| formula | space group | system | method | remark | result | observed |
|---|---|---|---|---|---|---|
| Cu2HgSiTe2S2 | C2 | - | HSE06 | - | heat of formation -0.35 eV/atom | - |
| BaLu2O4 | Cmcm | (130) slab | r²SCAN | - | surface formation energy 0.80 J/m² | - |
| Ag2CdGeTe4 | I-4 | - | Boltzmann equation in the hybrid HSE06 | - | HSE06 coherence fraction κC/(κP + κC) at room temperature 6.95 %; κL anisotropy (max/min) at room temperature from the HSE06 phonon BTE 1.05; HSE06-BTE phonon thermal conductivity at room temperature, minimised over all directions 1.24 W/m-K; mean relative phonon linewidth at room temperature (HSE06) 4.6 %; average lattice thermal conductivity at room temperature from the Boltzmann transport equation (HSE06) 1.26 W/m-K | - |
| Mo3Al2Si4 | C2 | - | r²SCAN | - | volume per atom 13.9 Å^3/atom | - |
| chalcopyrite magnesium germanium phosphide | - | - | r2SCAN, from the elastic constants | - | compressional wave speed in the polycrystal 6.29 km/s; polycrystalline shear wave velocity vs 3.43 km/s; θD from the elastic constants Cij 402 K | - |
| ScV2O6 | Cm | - | Boltzmann equation in r2SCAN+U | - | relative contribution of phonon coherences to the lattice thermal conductivity at room temperature (BTE, r2SCAN+U) 16.00 %; mean relative phonon linewidth at room temperature (BTE, r2SCAN+U) 4.14 % | - |
| Sc7Al3 | Immm | (101) slab | PBEsol | - | vacuum work function 3.38 eV | - |
| V5GaC2 | Immm | - | r2SCAN+rVV10 | - | heat of formation -0.50 eV/atom | - |
| CuGaSnS4 | I-4 | - | Boltzmann equation in r2SCAN+rVV10 | - | anisotropy factor κ_lat(max)/κ_lat(min) at room temperature from the BTE with the r2SCAN meta-GGA 1.33; lattice contribution to the thermal conductivity along the least conducting axis at room temperature, calculated by solving the BTE with the r²SCAN functional 8.94 W/m-K; mean phonon Γ/ω (r2SCAN+vdW, 300 K) 1.2 %; κl,avg (300 K, phonon BTE, r2SCAN) 9.93 W/m-K | - |
| Zr4SiN2 | Cmcm | - | r²SCAN | - | heat of formation -1.42 eV/atom | - |
| hexagonal WSi2 | P6222 | - | HSE06 | - | theoretical smallest valence-to-conduction band separation at the same k-point 1.14 eV; theoretical band-gap energy (incl. SOC) 0.40 eV | WSi2 (hexagonal, P6222): band gap 0.4 eV (film, from temperature dependence of resistivity, resistivity versus temperature) |
| ZnGeAsP | I212121 | - | r2SCANh | without LO-TO splitting | highest-frequency Γ mode without LO–TO splitting 370 1/cm | - |
| ordered Mg0.4Hg0.2Zn0.4Se | I-4m2 | - | strained cells' levels (r2SCAN, without spin-orbit coupling) | - | deformation potential E_def of the valence band 1.9 eV | - |
| BaCu2O4 | Cmmm | - | r2SCAN+U | - | magnetization M 0.00 μB/atom | - |
| ordered Mg0.75Zn0.25Te | P-43m | - | r2SCAN+rVV10 with independent particles and G0W0's gap, at long wavelengths | - | Δn(ω→0) in the IPA 0.000; n(0) (IPA) 2.27 | - |
| Ba3NbAs3O | Pnma | - | r2SCAN+rVV10 | - | incompressibility 42 GPa | - |